Computed values

1. amorphous Ga-Zn-O with Ga:Zn = 5:1, O atom (bonded to 2 Ga and 1 Zn at 1.82 to 2.00 Å) (the higher in coupling of 2 such), quenched, defect-free, sample ID 8: r2SCAN with semicore states (remark: such values missed their lab check; a learned potential made the glass) quadrupole coupling C_Q of ¹⁷O 5.70 MHz